[HSE] Sr₅Pd₂In (Fmmm), barium replacing strontium (3-fold site), 1 in 20: substitution energy E_sub = 0.08 eV
[GGA-PBEsol] Pd₇Au₃ (100) surface (C2/m), 14.0 Å film: surface energy per unit area = 1.76 J m⁻²
[r²SCAN] HCoOCl (P6₃mc), iron replacing cobalt, 12.5% Fe: lattice parameter a = 3.367 Å, cell parameter along the c axis = 10.28 Å, mean distance between the dopant and its 3 nearest neighbours = 2.115 Å, relative change in mean atomic volume = 0.648 %
[GGA-PBEsol] Sc₄TiN₅ (I4/mmm): DOS near EF (about ±0.4 eV) = 0.156 states/eV per atom
[r²SCAN] Ti₃Cu₄Ge₂ (101̄0) surface (P6̄2m), 15.9 Å film: average nearest-neighbor distance = 2.438 Å, film thickness measured between the outermost atomic centers = 14.61 Å, minimum interatomic distance = 2.359 Å
[HSE] CsVCl₆ (F4̄3m): calculated widest band gap in the vicinity of the Fermi level = 2.048 eV, calculated E_gap (HOMO-LUMO) = 2.048 eV
[r²SCAN] HfSn₃S₆Se₂ (C2/m), neutral sulfur vacancy (next to 3 Sn), 24-atom cell: average outward displacement of the defect's nearest neighbors = 0.060 Å, largest atomic shift in the host crystal = 0.761 Å
[r²SCAN] AlGaSeSTe (Cc) (remark: doubtful: two programs disagree under PBEsol): optical absorption threshold at 10 per micron = 2.995 eV
[GGA-PBEsol] YHOS (010) surface (P2₁/m), 7.7 Å film: surface energy per unit area = 0.76 J m⁻²
[r²SCAN] HfZr₂N (Immm), neutral nitrogen vacancy, 36-atom cell, from the pure elements: E_form = 4.60 eV
[GGA-PBEsol] Au₃VSe₄ (P4̄3m) (remark: doubtful): effective mass of electrons = 0.50 m0
[vdW-DF3-opt1] In₅Ga₃Se₇S (P1), neutral interstitial indium, 32-atom cell, from the pure elements (remark: doubtful: it includes the strain energy of another functional's geometry): E_form = 1.07 eV
[TM] TaNb₁₄Sn (P4/mmm), neutral tantalum-on-niobium antisite defect (site 2 of 5), 32-atom cell: DOS near EF (about ±0.4 eV) = 1.162 states/eV per atom
[r²SCAN] TaPd (P4/mmm): cell volume per atom = 16.0 Å3/atom
[HISS] PtNi₂Sn₄ (R3̄m): calculated electronic band gap = 0.00 eV
[HSE] Ti₁₂PtIn₃ (P4/mmm), neutral titanium vacancy (site 4 of 5), 32-atom cell, from the pure elements (remark: doubtful: it includes the strain energy of another functional's geometry): E_form = 1.54 eV